Simulation summary

r²SCAN gives VAg3O4 in I-42m, No. 121 an E_f of -1.24 eV/atom.